Calculated properties

[r2SCAN] ZnSi6P2 (space group No. 141): average volume per atom = 19.7 Å^3/atom